At the DFT-HSE06 level, Sn on In's site next to Zn on Ga's site in InGaZnO4 (P2/m) (Ga and Zn ordered in rows, charge +1, spin 1/2, on the In site with 6 O at a mean 2.19 Å, about Cs symmetry, nucleus: In with 6 O at 2.15 to 2.25 Å, 3.14 Å from the atom with the most spin) shows a ¹¹⁵In nuclear quadrupole coupling constant of 193 MHz, a nuclear quadrupole coupling asymmetry η of 0.51, a spin density integrated over the atom's Voronoi cell of -0.002 electrons, a s-orbital spin population in the atom's PAW sphere of -0.001 electrons and a site-projected net spin of p character (PAW sphere) of -0.001 electrons.
According to DFT-HSE06, Ca on In's site in bixbyite In2O3 (Ia-3) (charge 0, spin 1/2, on the In site with 6 O at a mean 2.18 Å, about C1 symmetry, nucleus: In with 6 O at 2.13 to 2.20 Å, 2.16 Å from the atom with the most spin) (remark: a lower, rearranged state exists) has a ¹¹⁵In nuclear quadrupole coupling constant of -83.2 MHz, a nuclear quadrupole coupling asymmetry η of 0.48, a spin density integrated over the atom's Voronoi cell of -0.009 electrons, a s-orbital spin population in the atom's PAW sphere of -0.006 electrons and a site-projected net spin of p character (PAW sphere) of -0.007 electrons.